Computed values

According to transition-state theory with Eckart tunneling on PW6B95-D3(BJ)//ωB97X-D3(BJ), the vapor-phase ligand metathesis of MoH2Cl2 with BH3 giving MoH3Cl and BH2Cl (remark: not checked against measurements; in ωB97M-V at 300 °C it's limited by the products' separation, so only an upper bound; overstated, as the saddle lies below the reactants; the pair may be trapped as a complex) has a log10(k∞/cm³ molecule⁻¹ s⁻¹) at 100 °C of -16.5, a log10(k∞/cm³ molecule⁻¹ s⁻¹) at 200 °C of -14.9, a log10(k∞/cm³ molecule⁻¹ s⁻¹) at 300 °C of -13.8 and a log10(k∞/cm³ molecule⁻¹ s⁻¹) at 400 °C of -13.0.
At the HSE06//r2SCAN+rVV10 level, initially clean bixbyite In2O3(111) after adsorption of 6.8 HCl/nm² (lateral cell area of 1.78 nm²) (remark: a rebuilt layer, which a real surface needn't reach) shows a valence band maximum of the slab's upper half relative to vacuum of -8.78 eV and a local LUMO energy in the slab's upper half (vacuum level as zero) of -4.97 eV.
According to RPBE//rev-vdW-DF2, Ni(CO)4(ads) on NiSi2(111) (Si-term., 5.2 CH3/nm² preadsorbed) (simulation cell of 1.15 nm² in the surface plane) (remark: the same calculation in rev-vdW-DF2 missed its lab check on clean surfaces) has an Ead (negative = bound) of 0.33 eV and an E_ads − E_ads(clean surface), positive if weaker of 0.13 eV.
At the r2SCAN meta-GGA level, a free-standing 1.7 nm thick (100) film of AuAl2 (space group Fm-3m) (11 atomic layers, both faces Al-terminated) shows a DOS at EF of 0.389 states/(eV atom).
According to r2SCAN ΔSCF on r2SCAN+rVV10 geometries, a surface Ti atom (bonded to 5 O, and to O of the adsorbate; 1.3 Å below the adsorbate-free surface's top heavy atom) beside the adsorbed product of the step O-TiI3* + H2O → O-TiI2(OH)* + HI (earlier: TiI4 binds at O-H and loses I as HI) on hydroxylated anatase TiO2(001) surface (4.7 terminal OH/nm²) (adsorbate coverage of 0.78 per nm²) (remark: its lab check passed, but had no case like this; the real surface's full reconstruction is left out; its calibration, in a metal, may not carry over; the product may have lower forms; less sure, as electrons probably drifted into a level that the hole pulls down; less sure for a transition metal in a compound) has a Ti 2p3/2 binding energy (referenced to the vacuum level of the adsorbate-free surface, calibrated to one measured line) of 463.30 eV.
At the LAK on r2SCAN geometries level, a Ga atom (bonded to 4 O; 2.92 Å from the defect) at interstitial H (charge +1; as a hydroxyl; nearest metals Ga at 2.5 Å, In at 2.6 Å, In at 2.7 Å, Ga at 2.9 Å and Zn at 3.0 Å) in amorphous phase of In-Ga-Zn-O with 1:1:2 cation stoichiometry (remark: such values missed their lab check; a learned potential made the glass; the sign means little, as η is near 1) shows a ⁷¹Ga quadrupolar coupling constant C_Q of -11.3 MHz.
At the r2SCAN on HSE06 geometries level, the Nb-vacancy pair (Nb_Hf–Vac_O) in monoclinic hafnium oxide (space group P21/c) (charge -3, spin 1, on the O site with 3 Hf at a mean 2.08 Å, about C1 symmetry, nucleus: Nb with 4 O at 2.10 to 2.24 Å and 1 Hf at 2.78 Å, part of the defect and with the most spin) (remark: transition-metal guests' couplings missed their lab check; the ground state is unsure; the orbital term is left out, and may be large; in a test radical the isotropic part was over 25% off the all-electron value) shows an axial part (A∥ − A_iso)/2 of the niobium-93 hyperfine tensor of 16.3 MHz.
According to LAK on r2SCAN geometries, heavily carbon-doped BP (F-43m, 1.3×10²¹ dopant atoms/cm³ on 3.12% of the boron sites) (neutral dopants in a periodic supercell, undoped r2SCAN lattice parameters, without SOC) (remark: not checked against measurements) has a calculated bandgap of the undoped material of 1.768 eV.
According to transition-state theory on r2SCAN+rVV10, a lone aluminum adatom at a B step on Al(111) whose edge has zinc in every second site (remark: this method missed its lab check on barriers; the adatom is metastable, as it's lower once it enters or rearranges the surface; the added element's arrangement is assumed; only a scale, as the barrier is under 3 kT) has a k_terrace per path for hopping (T = 250 °C) of 2.7e+11 s⁻¹ and a k_terrace per path for hopping (T = 400 °C) of 4.7e+11 s⁻¹.
At the HSE06 hybrid DFT level, an N vacancy near the interface of Si3N4 on the polar faces of GaN (1.4 Å into the GaN from interface 1, the Ga face, (0001), of GaN against Si3N4, at a site bonded to 4 Ga) (remark: one site in one model; a lower state of another sort isn't counted; this method missed its lab check) shows a (0/-1) charge transition level above the VBM of GaN of 3.20 eV, an EC − Et (0/-1, GaN) of 0.01 eV, a (0/-1) charge transition level above the a-Si3N4 VBM of 2.66 eV and a (0/-1) charge transition level below the CBM of amorphous Si3N4 of 1.78 eV.
According to HSE06 hybrid DFT, C on O's site next to Ta on Zr's site in monoclinic ZrO2 (space group P21/c) (in its lowest form at each charge) (remark: not checked against measurements) has a formation energy change ΔE_form at the VBM for defect charge -1 and a -1.5% hydrostatic change in cell volume of 37 meV, a formation energy change ΔE_form at the VBM for defect charge -1 and a +1.5% hydrostatic change in cell volume of -9 meV, a formation energy at -2% (001) biaxial strain relative to the unstrained crystal, charge state -1, Fermi level at the valence band maximum of 95 meV, a formation energy at +2% (001) biaxial strain relative to the unstrained crystal, charge state -1, Fermi level at the valence band maximum of -25 meV, a ΔE^f (q = -1, EF = Ev, σ ∥ [100], ε = -1%) of 45 meV and a ΔE^f (q = -1, EF = Ev, σ ∥ [100], ε = +1%) of -38 meV.
At the PBEsol at r2SCAN's lattice level, the P-vacancy pair (P_N–Vac_N) in wurtzite gallium nitride (space group P63mc) (charge +1, C1 symmetry, local vibrational mode: the highest of 3, in a phonon gap) (remark: its lab check passed, but had no case like this) shows a harmonic wavenumber of 462 cm-1.